Simulation summary

Q: What does G₀W₀@r2SCAN + r2SCAN relaxation energies give for a substitutional scandium impurity at the beryllium site in bromellite (BeO) (remark: less sure for a partly filled d or f shell; an unsure finite-size correction; a charge may not be stable; the host's gap may be too narrow; not converged with the cell's size; not checked against measurements)?
A: The transition level above valence band (-2/-3) is 9.96 eV.